Simulation summary

- zinc tetraphosphide (P4$_1$2$_1$2, no. 92), interstitial H atom ($\mathrm{H_{i}}$): r2SCAN with HSE06 band edges (+1/−1) CTL above the VBM 1.10 eV, (+1/−1) CTL below the CBM 0.46 eV
- Bi1.722Au0.278Se3 (R-3m), random alloy: r2SCAN+rVV10 (remark: Its Au was calculated without spin, though such an ion may have a moment. In our three tests the state with spin was the lower, so these values may be a wrong state's) average Bi–Se nearest-neighbor distance 2.97 Å, average Au–Se nearest-neighbor distance 2.77 Å
- pre-perovskite PbTiO3 (I4/m), V on Ti's site, in the growth that favours it most: r2SCAN with HSE06 band edges formation energy in the +1 charge state with the Fermi level at the valence band maximum -1.76 eV, formation energy in the 0 charge state with the Fermi level at the valence band maximum 0.36 eV, formation energy in the -1 charge state with the Fermi level at the valence band maximum 3.26 eV
- HfOS (P213), interstitial S: HSE06 (+2/0) CTL above the VBM 0.71 eV, (+2/0) CTL below the CBM 3.30 eV, (0/−2) CTL above the VBM 3.10 eV, (0/−2) CTL below the CBM 0.91 eV
- RhSbSe (P2$_1$3, no. 198), O dopant on a Se site (OSe), at the defect's most favorable μ limit: r2SCAN with HSE06 band edges formation energy in the 0 charge state with the Fermi level at the valence band maximum 1.24 eV
- (10-11) Fe$_3$AlC surface (R-3m, no. 166), outermost layer FeAl, subsurface Fe$_2$C: r²SCAN workfunction 4.53 eV
- α-quartz silicon dioxide (P3$_2$21, no. 154), complex of a S dopant on an O site and an interstitial F atom ($\mathrm{S_{O}}$–$\mathrm{F_{i}}$): HSE06 (remark: S_O–F_i(+3) can rearrange into a lower defect; S_O–F_i(+3) may not be converged; the host may rearrange around S_O–F_i(+3)) (+3/+1) CTL above the VBM 0.12 eV, (+3/+1) CTL below the CBM 7.66 eV
- LiYBr4 (P2/m): r2SCAN+rVV10 monolayer electron affinity χ 3.88 eV, layer thickness between outermost atomic planes 3.23 Å, bulk layer spacing d 6.28 Å, d$_{min}$ (interlayer, atom to atom) 3.92 Å
- Sc2MgGa2 (P4/mbm), (100) surface, ending in Mg over Ga and, on the other side, ending in Ga over Sc: r²SCAN averaged surface energy E$_{surf}$ 1.44 J/m^2, mean tensile surface stress τ (in-plane average) 1.2 N/m
- (10-11) NbFe$_6$Ge$_6$ surface (P6/mmm, no. 191), outermost layer 2 Ge, subsurface 3 Fe: r²SCAN E$_{surf}$ 1.36 J/m^2
- Ca$_4$Ta$_2$O$_9$ (P2$_1$/c, no. 14), Ti dopant on a Ta site (TiTa), Wyck. 4e, frac. coords [0.33, 0.51, 0.16]: HSE06 (+2/+1) CTL above the VBM 0.86 eV, (+2/+1) CTL below the CBM 4.72 eV, (+1/−1) CTL above the VBM 1.43 eV, (+1/−1) CTL below the CBM 4.15 eV, (−1/−2) CTL above the VBM 5.20 eV, (−1/−2) CTL below the CBM 0.38 eV
- (010) cobalt arsenic sulfide surface (Pca2$_1$, no. 29), outermost layer S, subsurface Co, from the bulk band edges: r²SCAN E$_{vac}$ − E$_{CBM}$ 4.65 eV
- CeAg2I8 (C2/m): r2SCAN+rVV10 formation energy relative to the convex hull 59 meV atom⁻¹, cohesion energy 2.67 eV atom⁻¹, D$_{calc}$ 4.97 g cm⁻³, formation energy per atom including spin-orbit coupling -0.640 eV atom⁻¹
- C18H18Cu3N18Na2O6 (P-1): r2SCAN+rVV10 single-layer total magnetization 3 μB per formula unit, layer thickness between outermost atomic planes 9.62 Å, bulk layer spacing d 9.15 Å, d$_{min}$ (interlayer, atom to atom) 2.31 Å
- (010) SrCo$_2$(PO$_4$)$_2$ surface (P-1, no. 2), outermost layer O, subsurface Co, from the bulk band edges: r2SCAN+U E$_{vac}$ − E$_{VBM}$ 6.48 eV
- sapphire (aluminium oxide), complex of a Cl dopant on an O site and a Zn dopant on an Al site (ClO–ZnAl): r²SCAN (remark: at or just beyond a band edge in HSE06) (0/−2) CTL above the VBM 7.31 eV